Formula & Space group & Case & Functional & Result \\
\hline
Y2Pd3ZnSi4 & P-4m2 & - & DFT-r2SCAN & lattice constant a 4.088 Å; lattice constant c 10.20 Å; density 6.569 g/cm³; mean distance to the nearest neighbour 2.557 Å; shortest distance from Y to its first shell of neighbours 3.100 Å; longest distance from Y to its first shell of neighbours 3.269 Å \\
HfWO$_{5}$ & C2/m, no. 12 & - & DFT-r2SCAN & lattice constant a 7.713 Å; lattice constant b 7.797 Å; lattice constant c 6.845 Å; density 7.460 g/cm³; mean distance to the nearest neighbour 1.885 Å; β of the conventional cell 106.9 ° \\
Ti$_{3}$MoCo$_{2}$Si$_{2}$Ge & Pm, no. 6 & - & DFT-r2SCAN & lattice constant a 6.340 Å; lattice constant b 3.449 Å; lattice constant c 6.358 Å; density 6.550 g/cm³; mean distance to the nearest neighbour 2.419 Å \\
LiY2RuO6 & C2/m & at 20 GPa & DFT-HSE06 & lattice constant a 9.136 Å; lattice constant b 5.099 Å; lattice constant c 5.277 Å; density 6.383 g/cm³; mean distance to the nearest neighbour 1.943 Å; shortest distance from O to its first shell of neighbours 1.883 Å \\
Pb$_{2}$CdSTe$_{2}$ & I4/mmm, no. 139 & - & DFT-r2SCAN & lattice constant a 4.563 Å; lattice constant c 18.10 Å; density 7.173 g/cm³; mean distance to the nearest neighbour 2.755 Å \\
TaCu$_{5}$ & P$\bar{6}$2m, no. 189 & [0001] axis strained uniaxially by +3% & DFT-r2SCAN & lattice constant a 4.462 Å; lattice constant c 4.476 Å; density 10.73 g/cm³; mean distance to the nearest neighbour 2.568 Å; shortest distance from Ta to its first shell of neighbours 2.576 Å; longest distance from Ta to its first shell of neighbours 2.697 Å \\
Ta$_{4}$AlW$_{5}$ & P4/mmm, no. 123 & - & DFT-r2SCAN & lattice constant a 3.277 Å; lattice constant c 15.39 Å; density 16.78 g/cm³; mean distance to the nearest neighbour 2.768 Å; shortest distance from Al to its first shell of neighbours 2.686 Å; longest distance from Al to its first shell of neighbours 3.277 Å \\
KBa$_{2}$BiO$_{5}$ & Immm, no. 71 & -1% biaxial strain parallel to (010) & DFT-HSE06 & lattice constant a 4.228 Å; lattice constant b 6.534 Å; lattice constant c 12.02 Å; density 6.028 g/cm³; mean distance to the nearest neighbour 2.320 Å; shortest distance from Bi to its first shell of neighbours 2.091 Å \\
NiCu & Pm$\bar{3}$m, no. 221 & - & DFT-r2SCAN & lattice constant a 2.797 Å; density 9.273 g/cm³; mean distance to the nearest neighbour 2.423 Å \\
MoWSi$_{4}$ & P4/nmm, no. 129 & +2% biaxial strain parallel to (001) & DFT-r2SCAN & lattice constant a 3.273 Å; lattice constant c 15.52 Å; density 7.829 g/cm³; mean distance to the nearest neighbour 2.570 Å; shortest distance from Mo to its first shell of neighbours 2.600 Å; longest distance from Mo to its first shell of neighbours 2.644 Å \\
scandium disilicide (ScSi$_{2}$) & Cmcm, no. 63 & - & DFT-r2SCAN & lattice constant a 3.739 Å; lattice constant b 14.70 Å; lattice constant c 3.673 Å; density 3.328 g/cm³; mean distance to the nearest neighbour 2.572 Å; shortest distance from Sc to its first shell of neighbours 2.732 Å \\
In$_{2}$AlGaSe$_{6}$ & R3m, no. 160 & - & r²SCAN+D3(BJ) & lattice constant a 3.917 Å; lattice constant c 57.38 Å; density 5.228 g/cm³; mean distance to the nearest neighbour 2.488 Å; shortest distance from Ga to its first shell of neighbours 2.341 Å; longest distance from Ga to its first shell of neighbours 2.489 Å \\